Simulation summary

Sn₃PbO₈ (Pm) | DFT (PBEsol) | strong-absorption onset (α = 10 μm⁻¹) 2.397 eV | R(589 nm) 19.69 % | index of refraction at 589 nm 2.537 | Im(ñ) at 589 nm 0.355 | index of refraction at 193 nm 2.198 | Im(ñ) at 193 nm 0.554
chalcopyrite MgSiP2 (I-42d), +1% uniaxial strain along [100] | DD-PBE0 | strong-absorption onset (α = 10 μm⁻¹) 3.360 eV | R(589 nm) 25.55 % | index of refraction at 589 nm 3.044 | Im(ñ) at 589 nm 0.000 | index of refraction at 193 nm 1.919 | Im(ñ) at 193 nm 2.660
selenium dioxide (Pmc2₁), biaxial ε∥ = +1%, (010) plane | rev-vdW-DF2 (remark: doubtful: it relaxed to a cell whose proportions differ from the given one's by over 8%) | strong-absorption onset (α = 10 μm⁻¹) 3.771 eV | R(589 nm) 16.50 % | index of refraction at 589 nm 2.368 | Im(ñ) at 589 nm 0.000 | index of refraction at 193 nm 1.758 | Im(ñ) at 193 nm 1.559 [lab value: unstrained SeO2 (P42/mbc): refractive index 1.76 (at 589 nm)]
Cd₃ZnS₄ (R-3m), 12 GPa | SCAN+rVV10 | strong-absorption onset (α = 10 μm⁻¹) 3.328 eV | R(589 nm) 26.11 % | index of refraction at 589 nm 3.090 | Im(ñ) at 589 nm 0.010 | index of refraction at 193 nm 1.728 | Im(ñ) at 193 nm 2.422
Hg₂Zn₂S₃Te (Cm) | HSE06 hybrid DFT | strong-absorption onset (α = 10 μm⁻¹) 2.588 eV | R(589 nm) 23.73 % | index of refraction at 589 nm 2.863 | Im(ñ) at 589 nm 0.301 | index of refraction at 193 nm 2.476 | Im(ñ) at 193 nm 1.836
GaAl₂B₂P₅ (R3m) | r2SCAN meta-GGA | strong-absorption onset (α = 10 μm⁻¹) 3.140 eV | R(589 nm) 28.81 % | index of refraction at 589 nm 3.316 | Im(ñ) at 589 nm 0.047 | index of refraction at 193 nm 1.888 | Im(ñ) at 193 nm 3.107
InAl₅As₄P₂ (P3m1), 2 GPa | HSE06 hybrid DFT | strong-absorption onset (α = 10 μm⁻¹) 3.600 eV | R(589 nm) 24.61 % | index of refraction at 589 nm 2.969 | Im(ñ) at 589 nm 0.000 | index of refraction at 193 nm 2.050 | Im(ñ) at 193 nm 2.935
K₂Li₄SbAs (Pmm2), +2.25% biaxial (001) strain at constant perpendicular cell length | r2SCAN meta-GGA | strong-absorption onset (α = 10 μm⁻¹) 2.456 eV | R(589 nm) 25.02 % | index of refraction at 589 nm 2.992 | Im(ñ) at 589 nm 0.160 | index of refraction at 193 nm 0.880 | Im(ñ) at 193 nm 1.433
Cu₂ZnSiS₂Te₂ (C2) | HSE06 hybrid DFT | strong-absorption onset (α = 10 μm⁻¹) 2.687 eV | R(589 nm) 26.83 % | index of refraction at 589 nm 3.145 | Im(ñ) at 589 nm 0.116 | index of refraction at 193 nm 2.239 | Im(ñ) at 193 nm 1.903
InGa₆P₄Sb₃ (Cm) | HSE06 hybrid DFT | strong-absorption onset (α = 10 μm⁻¹) 2.299 eV | R(589 nm) 35.31 % | index of refraction at 589 nm 3.905 | Im(ñ) at 589 nm 0.301 | index of refraction at 193 nm 1.378 | Im(ñ) at 193 nm 2.837
ThTlLiSe₃ (Cmcm) | DFT (PBEsol) | strong-absorption onset (α = 10 μm⁻¹) 2.658 eV | R(589 nm) 29.96 % | index of refraction at 589 nm 3.418 | Im(ñ) at 589 nm 0.005 | index of refraction at 193 nm 1.040 | Im(ñ) at 193 nm 1.750
MgZn₅S₄Te₂ (R3) | TASK | strong-absorption onset (α = 10 μm⁻¹) 4.382 eV | R(589 nm) 15.79 % | index of refraction at 589 nm 2.318 | Im(ñ) at 589 nm 0.000 | index of refraction at 193 nm 2.768 | Im(ñ) at 193 nm 1.380
Li₄ZrS₄ (I-42m) | r2SCAN meta-GGA | strong-absorption onset (α = 10 μm⁻¹) 3.900 eV | R(589 nm) 14.45 % | index of refraction at 589 nm 2.227 | Im(ñ) at 589 nm 0.000 | index of refraction at 193 nm 1.637 | Im(ñ) at 193 nm 1.353
PbTe (P63/mmc) | PBEsol0 | strong-absorption onset (α = 10 μm⁻¹) 2.257 eV | R(589 nm) 46.44 % | index of refraction at 589 nm 5.273 | Im(ñ) at 589 nm 0.172 | index of refraction at 193 nm 0.694 | Im(ñ) at 193 nm 2.237 [lab value: PbTe (Fm-3m): refractive index 5.63 (long-wavelength electronic limit)]
SrPbGeSe₄ (Ama2), +3.6% shear, axes [100] and [010] | DFT (PBEsol) | strong-absorption onset (α = 10 μm⁻¹) 1.928 eV | R(589 nm) 38.20 % | index of refraction at 589 nm 4.107 | Im(ñ) at 589 nm 0.706 | index of refraction at 193 nm 1.566 | Im(ñ) at 193 nm 2.101
RaPtCl₆ (R-3m), +1.5% biaxial (0001) strain at constant perpendicular cell length | MN12-SX | strong-absorption onset (α = 10 μm⁻¹) 3.982 eV | R(589 nm) 11.95 % | index of refraction at 589 nm 2.057 | Im(ñ) at 589 nm 0.000 | index of refraction at 193 nm 1.698 | Im(ñ) at 193 nm 1.049
Hf2ZrSiSe8 (P-42m) | HSE06 hybrid DFT | strong-absorption onset (α = 10 μm⁻¹) 2.157 eV | R(589 nm) 34.58 % | index of refraction at 589 nm 3.804 | Im(ñ) at 589 nm 0.425 | index of refraction at 193 nm 1.915 | Im(ñ) at 193 nm 2.171
CaCu₂SiTe₃S (Pc) | HSE06 hybrid DFT | strong-absorption onset (α = 10 μm⁻¹) 2.702 eV | R(589 nm) 26.01 % | index of refraction at 589 nm 3.082 | Im(ñ) at 589 nm 0.000 | index of refraction at 193 nm 2.168 | Im(ñ) at 193 nm 1.822
BaBi2Ta2O9 (I4/mmm) | MN15-L | strong-absorption onset (α = 10 μm⁻¹) 4.317 eV | R(589 nm) 16.78 % | index of refraction at 589 nm 2.388 | Im(ñ) at 589 nm 0.000 | index of refraction at 193 nm 2.377 | Im(ñ) at 193 nm 1.594
calcium hydride fluoride (Pmmn) | LAK | strong-absorption onset (α = 10 μm⁻¹) 4.888 eV | R(589 nm) 6.808 % | index of refraction at 589 nm 1.706 | Im(ñ) at 589 nm 0.000 | index of refraction at 193 nm 1.929 | Im(ñ) at 193 nm 0.699
Sr3ZnO4 (Amm2), on the lattice of Ba3ZnO4 | HSE06 hybrid DFT | strong-absorption onset (α = 10 μm⁻¹) 3.977 eV | R(589 nm) 7.872 % | index of refraction at 589 nm 1.780 | Im(ñ) at 589 nm 0.000 | index of refraction at 193 nm 2.011 | Im(ñ) at 193 nm 0.502
In2AlPAs2 (Pm) | CAM-B3LYP | strong-absorption onset (α = 10 μm⁻¹) 4.289 eV | R(589 nm) 20.22 % | index of refraction at 589 nm 2.634 | Im(ñ) at 589 nm 0.000 | index of refraction at 193 nm 3.579 | Im(ñ) at 193 nm 1.353
Na₂HgSiSSe₃ (Cm), constrained to the Ag₂HgSiSSe₃ lattice | r²SCANh | strong-absorption onset (α = 10 μm⁻¹) 2.885 eV | R(589 nm) 19.37 % | index of refraction at 589 nm 2.572 | Im(ñ) at 589 nm 0.000 | index of refraction at 193 nm 2.330 | Im(ñ) at 193 nm 1.103
AuRhO₂ (R-3m) | TASK | strong-absorption onset (α = 10 μm⁻¹) 1.654 eV | R(589 nm) 39.08 % | index of refraction at 589 nm 3.678 | Im(ñ) at 589 nm 1.505 | index of refraction at 193 nm 1.675 | Im(ñ) at 193 nm 1.176
Mg₄SSe₂Te (Fmm2) | r2SCAN meta-GGA | strong-absorption onset (α = 10 μm⁻¹) 4.278 eV | R(589 nm) 14.89 % | index of refraction at 589 nm 2.257 | Im(ñ) at 589 nm 0.000 | index of refraction at 193 nm 2.189 | Im(ñ) at 193 nm 1.678
Al3B3N3SbP2 (P31m) | DD-r²SCANH | strong-absorption onset (α = 10 μm⁻¹) 3.400 eV | R(589 nm) 23.75 % | index of refraction at 589 nm 2.900 | Im(ñ) at 589 nm 0.058 | index of refraction at 193 nm 2.525 | Im(ñ) at 193 nm 1.726
MgHF (Pmn21) | DFT (PBEsol) | strong-absorption onset (α = 10 μm⁻¹) 5.325 eV | R(589 nm) 6.674 % | index of refraction at 589 nm 1.697 | Im(ñ) at 589 nm 0.000 | index of refraction at 193 nm 2.282 | Im(ñ) at 193 nm 1.093
Ba₂Y₂O₅ (P2₁/c) | DFT (PBEsol) (remark: doubtful: the cell's symmetry or starting geometry may have kept it from a lower structure) | strong-absorption onset (α = 10 μm⁻¹) 4.655 eV | R(589 nm) 9.886 % | index of refraction at 589 nm 1.917 | index of refraction at 193 nm 2.273 | Im(ñ) at 193 nm 1.111
Ag₂HfWO₆ (R3) | MGGAC | strong-absorption onset (α = 10 μm⁻¹) 3.018 eV | R(589 nm) 16.81 % | index of refraction at 589 nm 2.390 | Im(ñ) at 589 nm 0.000 | index of refraction at 193 nm 2.020 | Im(ñ) at 193 nm 1.079
MgY₂HfO₆ (R3) | DFT (PBEsol) | strong-absorption onset (α = 10 μm⁻¹) 5.097 eV | R(589 nm) 13.16 % | index of refraction at 589 nm 2.139 | Im(ñ) at 589 nm 0.000 | index of refraction at 193 nm 2.613 | Im(ñ) at 193 nm 1.159
LiTiPtGa (F-43m), constrained to the LiZrPtGa lattice | r2SCAN meta-GGA | strong-absorption onset (α = 10 μm⁻¹) 1.531 eV | R(589 nm) 63.74 % | index of refraction at 589 nm 4.068 | Im(ñ) at 589 nm 4.381 | index of refraction at 193 nm 1.163 | Im(ñ) at 193 nm 2.111
BaZn₂As₂ (P-3m1) | revTPSS | strong-absorption onset (α = 10 μm⁻¹) 1.427 eV | R(589 nm) 40.72 % | index of refraction at 589 nm 3.841 | Im(ñ) at 589 nm 1.575 | index of refraction at 193 nm 1.012 | Im(ñ) at 193 nm 2.261